Simulation summary

ordered CdTe₀.₇₅Se₀.₂₅ (P4̄3m, cubic), under biaxial strain of -1.6% in the (001) plane by r²SCAN => V/N 33.2 A^3/atom
Au3 Ge1 (Pm3̄m, cubic) by PET-OMat-S (machine-learned potential) => V/N 18.2 A^3/atom
Br1 Cu1 I1 Tl1 (P3m1, trigonal) by WC => V/N 34.8 A^3/atom
KReBr6 (R-3), -3% biaxial strain in the (0001) plane by PET-OMat-S (machine-learned potential) => V/N 34.9 A^3/atom
ZrGaAl2 (P4/mmm) by HSE06 => V/N 17.0 A^3/atom
Co2 Ni1 Pd1 Ru4 (Amm2, orthorhombic) by r²SCAN => V/N 12.8 A^3/atom
Co1 Pd1 Si1 (P4/nmm, tetragonal) by SevenNet-0 (machine-learned potential) => V/N 12.8 A^3/atom
Zn2Hg2S3Te (R3m) by PBEsol => V/N 24.5 A^3/atom